DFT (PBEsol) run on MgCs2SiTeSe3 [Cm, no. 8] finished: mean distance between the cesium site and the 14 closest atoms = 3.858 Å